DFT results

Y3Au on amorphous hafnium oxide was studied in r2SCAN with HSE06 band edges (remark: a learned potential made the glass; doubtful), where its EF − Ev at the interface equals 4.64 eV. Within r2SCAN+rVV10, a thorium oxysulfide (001)/tetragonal barium titanate (100) stack is found to have a work of separation per unit area of 0.926 J/m2, a shortest nearest-neighbor distance across the interface of 2.58 Å and an interface dipole (ID) of -0.711 eV. Within r2SCAN+rVV10 with HSE06 band edges, rhodium silicide (110) deposited on rubidium iodate (11-20) (remark: this method failed a lab check: a barrier's change between two metals on one substrate) is found to have an Ec − EF at the interface of 0.327 eV and an EF − Ev at the interface of 3.26 eV. P-6m2 NbN(10-10) on Fm-3m MgO(100) was studied in r2SCAN+rVV10 with HSE06 band edges (remark: this method failed a lab check: a barrier's change between two metals on one substrate), where its Ec − EF at the interface equals 4.01 eV and its EF − Ev at the interface equals 2.68 eV. Im-3m Nb(110) on P63/mmc Mg(0001) was studied in r2SCAN+rVV10, where its work of separation per unit area equals 2.60 J/m2, its shortest nearest-neighbor distance across the interface equals 2.96 Å and its ΔΦ (Nb relative to Mg) equals 0.761 eV. P63/mmc MoTe2(0001) on Pna21 ZnCl2(010) was studied in r2SCAN+rVV10 with HSE06 band edges, where its valence band offset Ev(MoTe2) − Ev(ZnCl2) equals 3.70 eV and its conduction band offset Ec(MoTe2) − Ec(ZnCl2) equals -0.655 eV. a scandium antimonide (100)/barium zincate (01-12) stack was studied in r2SCAN+rVV10 (remark: this method failed a lab check: work of separation), where its work of separation per unit area equals 1.69 J/m2. a magnesium oxide (100)/TbNiSb(110) stack, coincidence cell 3 was studied in r2SCAN+rVV10, where its work of separation per unit area equals 0.697 J/m2, its shortest nearest-neighbor distance across the interface equals 2.37 Å and its interface dipole (ID) equals -1.23 eV. ZnSc3N2 [P63/mmc, #194] was studied in DFT-r2SCAN, where its net spin moment equals 0.03 μ_B/atom. the In0.1875Al0.125Ga0.6875As/In0.4375Ga0.5625As0.3125P0.6875 heterojunction grown on GaAs(001) was studied in HSE06+SOC, where its conduction band offset Ec(In0.4375Ga0.5625As0.3125P0.6875) − Ec(In0.1875Al0.125Ga0.6875As) equals 0.0880 eV, its valence band offset Ev(In0.1875Al0.125Ga0.6875As) − Ev(In0.4375Ga0.5625As0.3125P0.6875) equals 0.248 eV, its calculated band gap Eg of In0.1875Al0.125Ga0.6875As equals 1.23 eV and its calculated band gap Eg of In0.4375Ga0.5625As0.3125P0.6875 equals 1.57 eV. Within r2SCAN+rVV10 with HSE06 band edges, the calcium sulfide (100)/germanium(100) interface, coincidence cell 2 is found to have a valence band offset Ev(CaS) − Ev(Ge) of -2.31 eV and a conduction band offset Ec(CaS) − Ec(Ge) of 0.411 eV. palladium(111) deposited on niobium pentoxide (100) was studied in r2SCAN+rVV10 with HSE06 band edges (remark: this method failed a lab check: a barrier's change between two metals on one substrate), where its Ec − EF at the interface equals 0.464 eV and its EF − Ev at the interface equals 3.64 eV.